Computed values

According to r²SCAN, a neutral oxygen vacancy defect (5-fold site) in Sr$_{2}$NiPoO$_{6}$ (C2/m, no. 12) (supercell of 30 atoms) (remark: doubtful: a label or description may not fit the structure that was computed) has a mean outward relaxation of the nearest neighbours around the defect of -0.174 Å.

According to r2SCAN+SOC, a neutral platinum vacancy defect in Y$_{5}$Rh$_{2}$Pt (Fmmm, no. 69) (supercell of 32 atoms) has an electronic density of states near the Fermi level (within about 0.4 eV) of 0.828 states/eV per atom.

At the OFR2 level, a tin atom occupying an indium lattice site in Pd$_{2}$InO$_{4}$ (C2/c, no. 15) (1 in every 4 substituted) (remark: doubtful: it includes the strain energy of another functional's geometry) shows a substitution energy of -0.55 eV.

At the r2SCAN+SOC level, the (010) surface of IrTe5 (C2/m) (8.1 Å film) shows an electronic density of states near the Fermi level (within about 0.2 eV) of 0.579 states/eV per atom.

According to GGA-PBEsol, ZrTi$_{2}$Co$_{6}$P$_{6}$ (Fmmm, no. 69) (remark: doubtful: it relaxed to a cell whose proportions differ from the given one's by over 8%) has a volume of 12.0 A^3/atom.

According to SevenNet-0 (machine-learned potential), Ga substituting for Si (site 5 of 6) in Ti3VSi8 (C2) (1 in 24) has a substitution energy of 0.43 eV.

At the r²SCAN level, ordered CdSe$_{0.2}$S$_{0.4}$Te$_{0.4}$ (Cm, no. 8) shows a volume of 29.7 A^3/atom.

At the N12 level, P substituting for O (site 3 of 4) in LiHZnCO4 (Pmn21) (1 in 16) shows a total magnetization of the cell of 1.001 μB and a maximum local spin moment of 0.359 μB.

At the HSE level, the (001) face of ScBi$_{3}$S$_{6}$ (P2$_{1}$/m, no. 11) (11.0 Å thin film) (remark: doubtful: it includes the strain energy of another functional's geometry) shows a specific surface energy of 0.20 J m⁻².

According to GGA-PBEsol, a neutral O vacancy (site 1 of 2) in YScO3 (R3) (30-atom cell, from the pure elements) has an E$_{form}$ of 6.63 eV.

According to GGA-PBEsol, CuAg2InTiSe4 (P-42m) (remark: doubtful: the cell and its end members may not have kept one structure) has an energy relative to the composition-weighted average of Ag$_{3}$InTiSe$_{4}$ and Cu$_{3}$InTiSe$_{4}$ in their P$\bar{4}$3m forms of -19.69 meV atom⁻¹.

At the r²SCAN level, a neutral bismuth vacancy defect in PtBi$_{2}$Se (R$\bar{3}$m, no. 166) (28-atom simulation cell, with respect to the elemental phases) shows an E$_{form}$ of 1.64 eV.